## Ti₂SnS₂SeTe₃ in P1
MS-B86bl results
remark: doubtful: it includes the strain energy of another functional's geometry
energy of mixing from Ti3S2SeTe3 and Sn3S2SeTe3 in the R3 structure: 26.25 meV/atom